First-principles data

Calculations on the (11-20) surface of AgAl [P-6m2] (4.5 Å film) with DFT (PBE) yield a surface energy of 1.0 J/m2. Calculations on the (100) surface plane of VNbO5 [Pmn21] (5.6 Å film) with DFT (PBE) yield a surface energy of 0.4 J/m2. Calculations on the (11-20) surface of Fe2SeTe [P-6m2] (6.0 Å film) with DFT (PBE) yield a surface energy of 0.5 J/m2. Calculations on the (110) surface of ZnO [F-43m] (8.1 Å film) with MACE-MPA-0 (machine-learned potential) yield a surface energy of 0.9 J/m2. Calculations on the (001) surface of MgAg2 [Cmcm] (7.1 Å film) with DFT (PBE) (remark: doubtful: it includes the strain energy of another functional's geometry) yield a surface energy of 0.7 J/m2. With DFT (PBE), we obtain for the (10-10) surface plane of AlN (5.4 Å film) (remark: doubtful: it includes the strain energy of another functional's geometry) a surface energy of 2.1 J/m2. Calculations on the (110) surface plane of zinc-blende FeN (5.9 Å film) with RPBE (remark: doubtful: it includes the strain energy of another functional's geometry) yield a surface energy of 1.2 J/m2. In experiments on Cu (Fm-3m), the mean surface energy is 1.7 J/m² (solid-vapor). With DFT (PBE), we obtain for the (111) surface plane of Cu (8.4 Å film) a surface energy of 1.3 J/m2. Calculations on the (001) surface plane of cubic ScN (8.9 Å film) with DFT (PBE) (remark: doubtful: it includes the strain energy of another functional's geometry) yield a surface energy of 1.1 J/m2. Calculations on the (100) surface of SnSi4C3Ge2 [I-4m2] (6.9 Å film) with PET-OMat-S (machine-learned potential) yield a surface energy of 1.1 J/m2. With Tersoff (force field), we obtain for the (001) surface plane of Si2C3 [C2/m] (12.7 Å film) a surface energy of 2.3 J/m2. With RPBE, we obtain for the (100) surface plane of CoMo2S4 [C2/m] (5.6 Å film) (remark: doubtful: it includes the strain energy of another functional's geometry) a surface energy of 2.3 J/m2. As measured, Al (Fm-3m) has a mean surface energy of 1.14 J/m² (at 23-32% of melting temperature, possibly oxidized surface, void annealing). With DFT-LDA, we obtain for the (001) surface plane of Al (10.0 Å film) a surface energy of 1.1 J/m2. Calculations on the (100) surface plane of Co2GeSi [P21] (17.9 Å film) with PET-OMat-S (machine-learned potential) yield a surface energy of 1.4 J/m2. With optB88-vdW, we obtain for the (111) surface plane of Ru [Fm-3m] (6.5 Å film) (remark: doubtful: it includes the strain energy of another functional's geometry) a surface energy of 2.5 J/m2. Calculations on the (111) surface of L12 AlFe3 [Pm-3m] (4.2 Å film) with MEAM (force field) yield a surface energy of 1.9 J/m2.